{"formula": "chlorinated α-Al2O3(0001), with 5.1 terminal Cl and 5.1 bridging OH per nm²", "case": "recoil ejection of OH from the surface, kick along the outward normal to the group OH as a whole, which has 3 O-Al bonds to the surface and whose O lies 2.63 Å below the highest atom, 1.37 nm² cell at 0 K, one trajectory after a recoil of 10.66 eV", "xc": "r²SCAN molecular dynamics", "local moment μ(OH) (within atomic spheres, t = 4.97 fs) [μ_B]": 0.00, "local moment μ(OH) (within atomic spheres, t = 10.11 fs) [μ_B]": 0.00, "local moment μ(OH) (within atomic spheres, t = 16.09 fs) [μ_B]": 0.00, "local moment μ(OH) (within atomic spheres, t = 24.46 fs) [μ_B]": 0.35, "local moment μ(OH) (within atomic spheres, t = 36.46 fs) [μ_B]": 0.71, "local moment μ(OH) (within atomic spheres, t = 49.96 fs) [μ_B]": 0.76}